First-principles data

Task: estimate the LAK on r2SCAN geometries result for Ta-substituted beta-Ga₂O₃ (C2/m, Ga-site fraction 2.5%, dopant concentration 9.5×10²⁰ cm⁻³) (periodic array of neutral dopants, site beside 6 O, at the undoped r2SCAN lattice, site symmetry m, no spin-orbit coupling) (remark: not checked against measurements).
Answer: first moment of the lowest majority-spin Ta d conduction-band level above the VBM 3.33 eV, low-energy edge of the first majority-spin tantalum d level in the conduction band, referenced to the valence band top 3.21 eV, top of the lowest tantalum d level, majority spin, in the conduction band, above the valence band edge 3.44 eV, filling fraction of the lowest majority-spin Ta d level resonant with the conduction band 100 % and fraction on Ta of the lowest Ta d level in the majority-spin conduction band 76 %